Calculated properties

| crystal | symmetry | system | functional | remark | result |
|---|---|---|---|---|---|
| Au4 K2 Rb2 S1 Se3 | No. 44 | - | r²SCAN | - | mean clamped-ion dielectric constant 4.420; mean long-wavelength refractive index 2.103 |
| Nb1 P2 Sc1 | No. 166 | - | MACE-MPA-0 (machine-learned potential) | - | volume 16.9 Å^3/atom |
| Cs1 K1 Mg4 P4 Rb2 | No. 107 | - | PBE0 | - | calculated direct gap Eg,dir 2.984 eV |
| CsVBr6 | C2/m | - | rev-vdW-DF2 | without LO-TO splitting | maximum zone-center phonon frequency (no LO-TO splitting) 219 cm^-1 |
| Al1 Au2 In1 S2 Se2 | No. 5 | - | revTPSS | doubtful: it includes the strain energy of another functional's geometry | formation energy from the elements -0.34 eV per atom |
| C2 F4 Lu3 Sc1 | No. 8 | - | GGA-PBEsol | - | formation energy from the elements -2.41 eV per atom |
| Be1 Mg3 Se2 Te2 | No. 25 | - | GGA-PBEsol | - | static relative permittivity 8.6 |
| Ta₂GaC MAX phase | No. 194 | +2.4% equibiaxial strain in (0001), other strain components zero | r²SCAN | - | lowest zone-center optical phonon frequency (negative if imaginary) 59.38 cm^-1 |